| compound | space group | system | theory | remark | result |
|---|---|---|---|---|---|
| AuPb2 | I4/mcm | r2SCAN structure | PBEsol + Boltzmann transport with a constant relaxation time | the same calculation in r2SCAN missed its lab check on Hall coefficients for a constant mean free path | ordinary weak-field Hall coefficient at 295 K (negative if electron-like) (field along a) -1.55 ×10⁻¹⁰ m³/C; ordinary weak-field Hall coefficient at 295 K (negative if electron-like) (field along c) 1.53 ×10⁻¹⁰ m³/C; ordinary weak-field Hall coefficient at 295 K (negative if electron-like) (averaged over directions) -0.521 ×10⁻¹⁰ m³/C |
| amorphous SiO2 with 4.1 OH per nm² | - | reaction O-H* + Hf(OiPr)4 → O-Hf(OiPr)3* + iPrOH (Hf(OiPr)4 = tetraisopropoxohafnium) at a full inhibitor layer of (dimethylamino)trimethylsilane (bound by SiMe3(NMe2) + H* → SiC3H9* + C2H7N; 2.8 per nm²), less one molecule per cell,, 1.45 nm² cell | HSE06-D3(BJ)//r2SCAN+rVV10 | not checked against measurements; crowded by its periodic images; from a constrained structure, not a true saddle; one patch of a glass that a learned potential made; the slab has a lower form | activation barrier (from the adsorbed state) 0.29 eV |
| titanium disilicide | Cmcm | substitutional W on the Si site, the 4c Si site whose nearest neighbor is Si at 2.38 Å | RPBE | not checked against measurements | formation energy relative to that of W's most stable site (extreme Ti-rich limit, where a native defect costs no energy) 0.00 eV; formation energy relative to that of W's most stable site (extreme Si-rich limit, where a native defect costs no energy) 3.01 eV; formation energy relative to that of W's most stable site (chemical potentials midway between their two extremes) 1.37 eV |
| amorphous oxide with a metal composition of In:Ga:Zn = 1:3:2 | - | O atom (neighbours Ga at 1.85 Å (which has 4 O), Ga at 1.88 Å (4 O), In at 2.12 Å (5 O); 2.57 Å from the defect) at an O vacancy (charge 0; the missing O was bonded to 1 In, 1 Ga and 1 Zn; nearest metals Zn at 1.5 Å, Ga at 1.6 Å, In at 2.5 Å, Ga at 3.1 Å and Ga at 3.1 Å), 1 eV broadening, energy scale calibrated to ZnO's measured peak | LAK with a full core hole on r2SCAN geometries | not checked against measurements; a learned potential made the glass | peak cross-section of the O K-edge absorption (1st of 4 peaks) 0.76 Mb; peak cross-section of the O K-edge absorption (2nd of 4 peaks) 0.81 Mb; peak cross-section of the O K-edge absorption (3rd of 4 peaks) 0.89 Mb; peak cross-section of the O K-edge absorption (4th of 4 peaks) 0.40 Mb |
| layered Ruddlesden-Popper perovskite Ba3Hf2O7 | - | (001) film at 0% biaxial strain, space group I4/mmm | r2SCAN+rVV10 | not checked against measurements | mean bond length of Ba 2.885 Å; shortest bond of Ba 2.638 Å; effective coordination number of Ba 9.8; largest displacement of Ba from its ideal site 0.06 Å; mean bond length of Hf 2.084 Å; shortest bond of Hf 2.079 Å |
| polar orthorhombic (Pca21) HfO2 with Al on 6.25% of the cation sites and compensating vacancies on 1.56% of the O sites | - | clamped to the polar phase's (001) plane at -1% biaxial strain, in its own lowest orientation, one quasi-random Hf30Al2O63 cell | LDA | not checked against measurements | energy relative to the polar Pca21 film 0.0 meV per formula unit |
| amorphous Si3N4 with 4.3 F and 4.3 NH per nm² | - | etch step (*N)SiF3 + HF(g) + NH3(g) → *NH + NH3(g) + SiF4(g) (HF breaking the last Si-N back bond, with NH3 as the proton's relay; once the site has reacted with 2 HF), at the Si that starts bonded to F at 1.57, F at 1.58, F at 1.58 and N at 1.67 Å, whose 1.67 Å bond breaks, 1.16 nm² cell | HSE06-D3(BJ)//r2SCAN+rVV10 | not checked against measurements; its edge-sharing tetrahedra may be unusually reactive; one patch of a glass that a learned potential made; one site of one small amorphous model; the surface is metastable, as it has a lower form | reaction energy (from the separated reactants to the separated products) -0.30 eV; reaction energy (from the separated reactants to the adsorbed products, before desorption) -1.00 eV; desorption energy of both gaseous products 0.69 eV |
| W(110), with half a layer of O in threefold hollows (2×1) | - | etch step *W + *OH + HF(g) → *W-F + H2O(g) (HF turning OH into H2O; once the site has reacted with 1 HF), 1.13 nm² cell | rev-vdW-DF2//r2SCAN+rVV10 | not checked against measurements | adsorption energy before reaction (negative if bound) -0.56 eV; reaction energy (from the separated reactants to the separated products) 0.38 eV; reaction energy (from the separated reactants to the separated products, at the best site found) 0.26 eV; reaction energy (from the separated reactants to the adsorbed products, before desorption) -0.61 eV |